First-principles data

Crystal & Symmetry & Case & Theory & Result \\
\hline
Sr$_{4}$BaS$_{5}$ & No. 87 & - & DFT (PBEsol) & harmonic mean of the directional hole effective masses 0.513 m0 \\
MgZnGeO4 & Cm & - & WC & CBM effective mass 0.27 m0 \\
HfCo$_{6}$Ge$_{6}$ & No. 191 & +1.6% biaxial strain in the (10-10) plane, other dimensions held & DFT (r2SCAN) & calculated E$_{g}$ 0.0 eV \\
C$_{12}$H$_{10}$Cl$_{2}$ZnN$_{2}$O$_{4}$ & No. 2 & on the lattice of C12H10Cl2HgN2O4 & r²SCAN+D3(BJ) & calculated E$_{g}$ 2.9 eV \\
Ca$_{3}$As$_{2}$ & No. 194 & - & DFT (LDA) & onset energy of strong light absorption (abs. coeff. 10/μm) 2.082 eV; reflectance at 589 nm 33.03 %; RI at 589 nm 3.626; extinction coefficient k at 589 nm 0.507; RI at 193 nm 1.254; extinction coefficient k at 193 nm 1.746 \\
Sr$_{4}$CuAg$_{3}$Zn$_{2}$ & No. 8 & +1% biaxial strain in the (001) plane & DFT (PBEsol) & cell volume per atom 26 A^3/atom \\
HgCd3S3Te & R3m & - & PET-MAD-S 1.6 (machine-learned potential) & frequency of the lowest Γ-point optical mode (negative values denote imaginary frequencies) 22.82 1/cm \\
B$_{5}$PBi$_{2}$Sb$_{2}$ & No. 119 & - & DFT (r2SCAN) & calculated E$_{g}$ 0.0 eV \\
Rh$_{2}$Pt$_{4}$In$_{7}$Sn & No. 6 & +0.8% uniaxial strain along [100] & hybrid DFT (HSE06) & calculated E$_{g}$ 0.0 eV \\
NaBiTi$_{2}$O$_{6}$ & No. 146 & +2.4% biaxial strain in the (0001) plane, other dimensions held & mBJ & harmonic mean of the directional hole effective masses 3.474 m0 \\
Pb$_{7}$Se$_{3}$Te$_{4}$ & No. 166 & R-3m order with 29% unlike pairs & MACE-MPA-0 (machine-learned potential) & cell volume per atom 33 A^3/atom \\
Cu3Au-type TiPt$_{3}$ & - & - & DFT (r2SCAN) & avg. Fermi velocity v$_{F}$ 2.656 10⁵ m/s \\
NiAg$_{7}$ & No. 139 & - & DFT (r2SCAN) & electronic DOS in a window of about ±0.2 eV centered on the Fermi energy 0.350 states/eV per atom; G$_{H}$ 33.24 GPa; aggregate Young's modulus Y (VRH) 90.81 GPa; C$_{11}$ 136.2 GPa; C$_{12}$ 101.8 GPa; C$_{13}$ 100.8 GPa \\
ZrNb$_{2}$Si$_{3}$Ge$_{3}$ & No. 5 & - & r²SCAN+SOC & cell volume per atom 16 A^3/atom \\
Sb$_{3}$Ga$_{3}$N$_{5}$As & No. 156 & +1% biaxial strain in the (0001) plane & r²SCAN+D3(BJ) & electronic DOS in a window of about ±0.4 eV centered on the Fermi energy 0.212 states/eV per atom; E(ε) − E(0) 2.400 meV per atom; mean in-plane stress σ$_{∥}$ (positive = tensile) 2.434 GPa \\
Nb$_{3}$WFe$_{2}$ & No. 123 & spins alternating (100) planes & DFT (PBEsol) & cell volume per atom 15 A^3/atom \\